| crystal | symmetry | system | functional | remark | result |
|---|---|---|---|---|---|
| HfO$_2$ on InGa$_3$Zn$_2$O$_8$ (both amorphous) | - | added F atom (bonded to 1 Hf at 1.95 Å; 1.0 Å into the amorphous InGa3Zn2O8 from the interface) at an O vacancy with added 2 F (charge 0; 1.4 Å into the amorphous InGa3Zn2O8 from the interface) in a stack | r2SCAN ΔSCF on HSE06 geometries | atoms' shifts narrowly missed their lab check; one small model of the interface; includes a wider rearrangement of the stack | F 1s photoelectron binding energy E$_b$ (from the a-InGa$_3$Zn$_2$O$_8$ valence-band top, scale anchored to one experimental line) 682.03 eV |
| O* on Ru(10$\bar{1}$5) in the presence of 2.4 adsorbed Me-amd per nm² | - | 1.69 nm² cell, Me-amd: N,N'-dimethylacetamidinate | rev-vdW-DF2 | - | net atoms-in-molecules (AIM) charge of the adsorbate -0.86 e; ΔWF on adsorption 0.07 eV; highest adsorbate normal-mode frequency (harmonic approximation) 544 cm^-1 |
| reaction Al(acac)(CH3)2* → Al(acac)(CH3)* + CH3* on Al/Cu-terminated θ-CuAl2(101) | - | acac: acetylacetonate | rev-vdW-DF2 | this method missed its lab check | activation energy from the adsorbed reactant 0.70 eV; energy of the activated complex relative to the reactant in the gas phase -0.47 eV |
| first intermediate in the aqueous cleavage of the Si-C bond of SiF3-CH2Si(OH)3 (a cluster model of SiC or SiCO) by F⁻ | - | 3 further explicit waters, etchant at 1 mol/L, associative path; at this point: adduct | ωB97M-V/SMD//B3LYP-D4 | - | Si(central)–C(leaving) Wiberg index 0.73; net atomic charge of the silicon centre from intrinsic atomic orbitals 1.92 e; leaving C atom charge (IAO) -1.20 e; Wiberg bond index of the newly formed Si–O bond 0.68 |
| GaAs (gallium arsenide) | F$\bar{4}$3m, no. 216 | Ga-site Zn at the Ga core of the 90° Lomer dislocation, Burgers vector 1/2⟨110⟩, line along ⟨110⟩, glide plane (001), core structure: 5/7 ring, one defect per 16.0 Å of line | r²SCAN | the crystal between the cell's cores is strongly sheared | d$_{min}$(Zn–X) in bulk, X = any neighboring atom, charge state -1 2.43 Å; Löwdin atomic charge on Zn in the bulk (q = -1) 1.26 e |
| aqueous reaction Si(OH)3(OC(O)(CH3)) + H3PO4 → CH3COOH + Si(OH)3(OP(O)(OH)2) | - | undissociated molecules at 1 mol/L in pure water, no explicit solvent | DLPNO-CCSD(T)/CBS//B3LYP-D4 plus ωB97M-V/SMD solvation | checked against only a few measurements | Gibbs free energy of reaction at 25 °C -16.8 kJ mol⁻¹ |
| a-In-Ga-O (cation ratio In:Ga = 2:1) | - | O atom (bonded to 2 In and 1 Ga; 3.55 Å from the defect) at an O vacancy holding one H (charge +1; as H on metal; the missing O was bonded to 2 In and 1 Ga; nearest metals Ga at 2.0 Å, In at 2.1 Å, In at 2.2 Å, In at 3.4 Å and In at 3.6 Å) | HSE06 on r2SCAN geometries | such values missed their lab check; a learned potential made the glass; includes a lasting rearrangement of the glass | oxygen-17 quadrupolar coupling C_Q 4.93 MHz |
| bare, unpassivated (111) Cu$_2$O | - | surface Cu atom (bonded to O, and to C, O and Mo of the adsorbate; 0.7 Å below the adsorbate-free surface's top heavy atom) beside intact adsorbed Mo(CO)6, coverage 0.81 per nm² | HSE06 ΔSCF on r2SCAN+rVV10 geometries | its lab check passed, but had no case like this; another termination may be more stable; the surface is metastable, as it has a lower form; partly dissociated, with a bond stretched by over 18%; includes a rearrangement of the slab; its calibration, in a metal, may not carry over; a bond of the surface opens; less sure for a transition metal in a compound | Cu 2p3/2 BE (vs. E$_{vac}$ of the adsorbate-free surface, one-point calibration to experiment) 938.21 eV |
| amorphous In-Ga oxide (In:Ga = 1:1) | - | In atom (bonded to 5 O; 3.31 Å from the defect) at an O vacancy holding two H (charge +2; as one H on metal and a hydroxyl; the missing O was bonded to 2 In and 2 Ga; nearest metals Ga at 2.0 Å, In at 2.3 Å, Ga at 2.3 Å, In at 3.0 Å and In at 3.3 Å) | r²SCAN | not checked against measurements; a learned potential made the glass; without the cell's charged background, about 0.2 eV higher per unit of positive charge; with the core hole its sign may differ | In 1s binding energy shift without final-state effects, relative to the In average in the defect-free film 0.11 eV; initial-state In 1s core-level binding energy shift relative to the same atom in the defect-free structure -0.05 eV |
| bare α-quartz SiO2(0001), closed by siloxane bridges | - | N atom (in C3H8N; bonded to 2 C, and to 2 Si of the surface) of the adsorbed product of the step Hf(NEtMe)4 → Hf(NEtMe)3* + NEtMe*, coverage 0.70 per nm² | HSE06 ΔSCF on r2SCAN+rVV10 geometries | its lab check passed, but had no case like this; the product may have lower forms | N 1s BE (vs. E$_{vac}$ of the adsorbate-free surface, one-point calibration to experiment) 406.38 eV |
| monoclinic HfO$_2$ | P2$_1$/c, no. 14 | H–O defect pair (H$_\text{i}$–O$_\text{i}$), net spin 1 μB at charge -2 and 0 μB at charge -3, in a metastable form at charge -2 | HISS | one charge is never the lowest (negative U); the pair isn't bound at some charges; the host also self-traps holes; from an extrapolated curve; such barriers missed their lab check, and real ones can be far lower | height of the crossing point above the initial-state minimum in the configuration coordinate diagram, hole capture at q = -3 0.71 eV |
| β-Ga$_2$O$_3$ | - | Ca–Si defect pair (Ca$_\text{Ga}$–Si$_\text{Ga}$), charge +1, spin 1/2, on the Ga site with 4 O at a mean 1.84 Å and the Ga site with 6 O at a mean 2.00 Å, about C1 symmetry, nucleus: Ga with 4 O at 1.81 to 1.91 Å, 1.91 Å from the atom with the most spin | DD-PBE0 on HSE06 geometries | the isotropic part lacks core polarization | ⁶⁹Ga isotropic hyperfine coupling -73.6 MHz; dipolar hyperfine coupling T(⁶⁹Ga) (A∥ = A$_{iso}$ + 2T) 1.90 MHz |
| gaseous InMe2(CH2Ph) | - | name: (benzyl)dimethylindium | binary-encounter-Bethe (BEB) theory on G0W0 levels//ωB97X-D3(BJ) | not checked against measurements | electron energy at the peak of the ionisation cross section 71 eV |
| [Hf(H$_2$P$_2$O$_7$)(OH)$_2$(H$_2$O)$_4$] dissolved in water | - | capped trigonal prismatic, singlet, ligand bound by 1 phosphoryl O, protonated at phosphoryl O ×2; ligand, in any protonation state: pyrophosphate | ωB97M-V/SMD//B3LYP-D4 with 12 explicit outer waters | - | total intrinsic atomic orbital (IAO) charge on the outer waters 0.20 e |
| sphalerite ZnSe | - | In–Li defect pair (In$_\text{Zn}$–Li$_\text{Zn}$), charge 0, atom: In with 4 Se at 2.55 to 2.60 Å, part of the defect | r²SCAN | - | ground-state q$_{Bader}$(In) 1.12 e |
| an O vacancy near the interface of SiO2 on relaxed Si0.25Ge0.75(001) | - | 1.4 Å into the amorphous SiO2 from interface 1, total charge 0, reaction: Si-Si + H2 → Si-H + H-Si | HSE | one path at one site in one model; the products have a lower arrangement; not checked against measurements | reverse barrier 1.83 eV |
| amorphous In-Ga-Zn oxide (In:Ga:Zn = 2:1:3) | - | O atom (bonded to 4 In at 2.15 to 2.28 Å), defect-free, quenched sample 3 | LAK on r2SCAN geometries | such values missed their lab check; a learned potential made the glass | oxygen-17 quadrupolar coupling C_Q 0.87 MHz |
| one Si atom on free-standing pristine monolayer 1H-WS2 | - | - | transition-state theory on r2SCAN+rVV10 | not checked against measurements; bonds of the sheet break open; the atom probably desorbs more easily than it passes; assumes that the spin changes freely; rough, by a factor of ten or more; no tunnelling | log₁₀ of the rate in s⁻¹ of crossing the membrane's permeation barrier from the landing site (T = 25 °C) -44.4; log10 of the pre-exponential factor in s⁻¹ for permeation through the sheet starting where the guest lands, 25 °C 11.0; log₁₀ of the rate in s⁻¹ of crossing the membrane's permeation barrier from the landing site (T = 400 °C) -13.4; log10 of the pre-exponential factor in s⁻¹ for permeation through the sheet starting where the guest lands, 400 °C 11.2 |
| the reaction H2O2* → 2 OH* on Rh(111) precovered with 3.0 PF3 per nm² | - | 1.01 nm² cell | r2SCAN+rVV10//rev-vdW-DF2 | the same calculation in rev-vdW-DF2 missed its lab check on clean surfaces' barriers; any barrier to entering the layer is left out; the slab's lower magnetic state isn't used | energy of the activated complex relative to the reactant in the gas phase -0.75 eV |
| transfer of one hydrogen atom from SiHCl$_3$* to the surface, leaving SiCl$_3$*, on NiSi(111) (Ni/Si-terminated, 1.7 preadsorbed CH$_2$CHCH$_2$/nm²) | - | 1.16 nm² cell | r2SCAN+rVV10//rev-vdW-DF2 | the same calculation in rev-vdW-DF2 missed its lab check on clean surfaces' barriers; any barrier to entering the layer is left out | energy of the activated complex relative to the reactant in the gas phase -0.34 eV |
| fluorine-terminated rutile SnO$_2$(110) at 9.3 F nm⁻² | - | ligand transfer F* + Hacac → acac* + HF, which hands acac to a top Sn atom (originally bonded to 5 O and 1 F), 1.29 nm² cell | r2SCAN+rVV10 | its electronic state is in doubt; sensitive to the slab's thickness; the product has a lower form | ZPE(separated products) − ZPE(separated reactants) -0.12 eV |
| Ta(CH3)3Cl2 adsorbed on Al-terminated Al3Ta(110) precovered with 3.6 CH3CH(CH2)CH3 per nm² | - | 1.4 nm² cell | optB88-vdW//rev-vdW-DF2 | the same calculation in rev-vdW-DF2 missed its lab check on clean surfaces; it binds differently on the clean surface | adsorption energy difference from the bare surface (positive if weaker) -0.03 eV |
| gaseous NO2 | - | name: nitrogen dioxide | binary-encounter-Bethe (BEB) theory on G0W0 levels//ωB97X-D3(BJ) | this method missed its lab check | peak value of the total electron ionisation cross-section Q$_{ion}$ 4.36 Å² |
| a-Ga-Zn-O (cation ratio Ga:Zn = 1:2) | - | H atom (neighbours Ga at 1.65 Å (which has 3 O), Zn at 1.94 Å (3 O); nearest O at 2.70 and 2.75 Å) at an O vacancy holding one H (charge 0; as H on metal; the missing O was bonded to 1 Ga and 3 Zn; nearest metals Zn at 1.7 Å, Zn at 2.0 Å, Zn at 2.1 Å, Ga at 2.2 Å and Zn at 3.3 Å) | r²SCAN | a learned potential made the glass; this form is never the stable one in HSE06 | atomic s spin population ρ$_s$ in the PAW sphere 0.022 electrons |
| Fe | Im$\bar{3}$m, no. 229 | in shear on (110) along [001], other stresses relaxed | GGA-PBEsol | - | volumetric strain at a shear strain of 1.4% 0.0 %; volumetric strain at a shear strain of 3.5% 0.1 %; volumetric strain at a shear strain of 7% 0.6 %; volumetric strain at a shear strain of 10.5% 1.3 %; volumetric strain at a shear strain of 14% 2.1 %; volumetric strain at a shear strain of 17.5% 2.8 % |
| α-GaN | - | Ca–In defect pair (Ca$_\text{Ga}$–In$_\text{Ga}$), charge 0, spin 1/2, about C1 symmetry, nucleus: Ga with 4 N at 1.92 to 1.95 Å, 1.95 Å from the atom with the most spin | HSE | the isotropic part lacks core polarization | gallium-69 hyperfine parameter along the principal axis of weakest coupling -94.2 MHz; intermediate-magnitude principal value of the ⁶⁹Ga hyperfine tensor -96.9 MHz; ⁶⁹Ga principal hyperfine coupling constant (largest in magnitude) -99.0 MHz |
| otherwise H-covered Si(110) | - | band of the symmetric C-H stretch of CH3 bonded to Si (mixed with the symmetric C-H stretch of CH3 bonded to Ga; one mode per cell) at the reacting site after the step Ga(CH3)3(g) → Ga(CH3)2* + CH3* (at two bonded surface atoms (bare Si and bare Si)), 1.3 nm² cell | GGA-PBEsol | the product may have lower forms | harmonic frequency 2932 cm^-1 |
| isolated Ni_ad on Al(111) (biaxial tension, ε = 1.5%) | - | - | transition-state theory on RPBE with r2SCAN+rVV10's prefactor | not checked against measurements; the prefactor is assumed, and may be tenfold off; only a scale, as the barrier is under 3 kT | site-exchange rate per path with a top-layer atom, 25 °C 1.9e+11 s⁻¹; site-exchange rate per path with a top-layer atom, 100 °C 3.3e+11 s⁻¹; site-exchange rate per path with a top-layer atom, 250 °C 6.5e+11 s⁻¹; site-exchange rate per path with a top-layer atom, 400 °C 9.3e+11 s⁻¹ |
| m-ZrO$_2$ | - | Se at the O position (Se$_\text{O}$), on the O site with 4 Zr neighbours at a mean 2.21 Å, net spin 1 μB at charge +5 and 0 μB at charge +4 | DD-r2SCAN | it has rearranged away from the named sites; one charge is never the lowest (negative U); an unsure charge correction; such values missed their lab check | vertical PL energy, conduction band electron captured by the defect at q = +5 4.47 eV |
| gas-phase dissociative electron attachment e⁻ + TeMePh → TeMe + Ph⁻ | - | - | PBE0-D3(BJ)//ωB97X-D3(BJ) | not checked against measurements | thermochemical onset at 0 K 1.73 eV |
| the reaction SiH3N(CH3)2* → N(CH3)2* + SiH3* on Co/Si-terminated CoSi(100) precovered with 1.9 (EtCp) per nm² | - | 1.56 nm² cell | rev-vdW-DF2 | this method missed its lab check on clean surfaces' barriers; an adsorbed state may be short-lived; it may split as it lands; only an estimate, as no saddle converged | activation energy from the adsorbed reactant 0.83 eV |
| MoBr$_4$···SiH$_2$Cl$_2$ precursor complex on the gas-phase silylation pathway to Mo(SiHCl$_2$)Br$_3$ + HBr | - | triplet | PW6B95-D3(BJ)//ωB97X-D3(BJ) | not checked against measurements | H − H(separated reactants) at 298 K -13.9 kJ mol⁻¹ |